First-principles data

formula; space group; system; theory; density of states within about 0.2 eV of the Fermi energy [states/eV per atom]
Ni₃VSe₄; P-42m; (001) biaxial strain, ε = +2%; optB88-vdW; 1.069
In₃BSb₄; Amm2; -; LAK; 0.066